{"formula": "C26H10F2N4S2", "sg": "P-1", "xc": "LAK", "remark": "doubtful", "harmonic mean of the directional hole effective masses [m_0]": 2.110}
{"formula": "Cu2NbO6V", "sg": "R3", "case": "uniaxially strained by -4.5% along [0001], zero transverse strain", "xc": "rev-vdW-DF2", "remark": "doubtful", "harmonic mean of the directional hole effective masses [m_0]": 2.643}
{"formula": "Sn2SeTe", "case": "sheet, +2% biaxial strain in its plane", "xc": "r2SCAN", "harmonic mean of the directional hole effective masses [m_0]": 0.343, "strain energy [meV/atom]": 5.177, "average in-plane stress σ_2D (+ tensile, − compressive) [N/m]": 0.780}
{"formula": "AlInO3", "sg": "R3c", "xc": "TASK", "harmonic mean of the directional hole effective masses [m_0]": 2.737}
{"formula": "Al6AsN5", "sg": "P31m", "xc": "LAK", "remark": "doubtful", "harmonic mean of the directional hole effective masses [m_0]": 1.834}
{"formula": "Ge2SbScTe5", "sg": "P3m1", "xc": "optPBE-vdW", "harmonic mean of the directional hole effective masses [m_0]": 0.178}
{"formula": "CaO3Sb", "sg": "C2/m", "xc": "LDA", "harmonic mean of the directional hole effective masses [m_0]": 1.119}
{"formula": "MgMo2N4Zn", "sg": "P-3m1", "case": "-1.2% strain applied along the [0001] axis", "xc": "r2SCAN", "harmonic mean of the directional hole effective masses [m_0]": 0.633, "strain energy [meV/atom]": 2.710, "applied uniaxial stress (σ > 0 for tension) [GPa]": -7.302}
{"formula": "Al4Ga4Se7Te", "sg": "P3m1", "case": "(0001) biaxial strain, ε_∥ = +1.5%, ε_⊥ = 0", "xc": "rev-vdW-DF2", "harmonic mean of the directional hole effective masses [m_0]": 0.284, "strain energy [meV/atom]": 3.676, "average in-plane stress (tensile positive) [GPa]": 1.560}
{"formula": "HgMg3Te8Zn4", "sg": "P3m1", "xc": "PBEsol", "harmonic mean of the directional hole effective masses [m_0]": 0.248}
{"formula": "C6H6N4O2", "sg": "P-1", "xc": "r2SCAN+D3(BJ)", "remark": "doubtful", "harmonic mean of the directional hole effective masses [m_0]": 5.090}
{"formula": "PSF3 (thiophosphoryl trifluoride)", "sg": "Pmn21", "case": "pressurized to 8 GPa", "xc": "AK13", "harmonic mean of the directional hole effective masses [m_0]": 2.051}
{"formula": "Kr (krypton)", "sg": "Fm-3m", "xc": "PBEsol+D3", "remark": "doubtful", "harmonic mean of the directional hole effective masses [m_0]": 1.772}
{"formula": "BaO9Sr2Ti3", "sg": "P-3m1", "case": "(0001) biaxial strain, ε_∥ = +2.4%, ε_⊥ = 0", "xc": "mBJ", "harmonic mean of the directional hole effective masses [m_0]": 1.500}
{"formula": "C18H8Se4", "sg": "P21/c", "xc": "r2SCAN+D3(BJ)", "harmonic mean of the directional hole effective masses [m_0]": 1.131}
{"formula": "C20H28Se4", "sg": "P-1", "case": "fixed C20H28S4 cell", "xc": "TM", "harmonic mean of the directional hole effective masses [m_0]": 1.233}
{"formula": "C8H6Cl4", "sg": "P-1", "case": "fixed C8H6Br4 cell", "xc": "rVV10", "remark": "doubtful", "harmonic mean of the directional hole effective masses [m_0]": 4.000}
{"formula": "GeNiTi half-Heusler", "case": "+1.6% strain applied along the [111] axis", "xc": "LDA", "harmonic mean of the directional hole effective masses [m_0]": 0.875, "strain energy [meV/atom]": 2.604, "applied uniaxial stress (σ > 0 for tension) [GPa]": 4.087}
{"formula": "C4H12F4O2Se2Sn2", "sg": "P-1", "case": "at 0.5 GPa", "xc": "r2SCAN+D3(BJ)-ATM", "harmonic mean of the directional hole effective masses [m_0]": 2.183}
{"formula": "IN3Pb", "sg": "P21/m", "xc": "LDA", "remark": "doubtful", "harmonic mean of the directional hole effective masses [m_0]": 0.654}
{"formula": "AgAlBr3F", "sg": "P1", "xc": "MS2", "harmonic mean of the directional hole effective masses [m_0]": 1.839}
{"formula": "AlInS2", "sg": "I-42d", "xc": "PBEsol", "harmonic mean of the directional hole effective masses [m_0]": 0.456}
{"formula": "davemaoite (monocalcium silicate)", "sg": "Pm-3m", "case": "(001) biaxial strain, ε_∥ = -2.25%, ε_⊥ = 0", "xc": "PBEsol", "harmonic mean of the directional hole effective masses [m_0]": 0.865, "strain energy [meV/atom]": 16.63, "average in-plane stress (tensile positive) [GPa]": -13.87}
{"formula": "GaBN2", "sg": "P-4m2", "case": "+2% uniaxial strain along [110]", "xc": "SCAN+rVV10", "remark": "doubtful: the result may have an error that comes from the set-up or the analysis", "harmonic mean of the directional hole effective masses [m_0]": 0.539}